First-principles data

Within GAM, the Ag2HgI4 (101) surface in #121 (slab thickness = 17.0 Å) (remark: doubtful: it includes the strain energy of another functional's geometry) is found to have a surface energy σ of 0.09 J/m2.

Within r2SCAN meta-GGA, the (100) surface of Ag3Sn in I4/mmm (8.4 Å film) is found to have a work function φ of 4.34 eV.

Ca2LaO6Sb in #14 was studied in MACE-MPA-0 (machine-learned potential), where its enthalpy of formation equals -2.80 eV atom⁻¹.

Within r2SCAN meta-GGA, the ordered Zr0.5Ti0.5Pd (110) surface in #123 (slab thickness = 10.8 Å) is found to have a surface energy σ of 1.62 J/m2.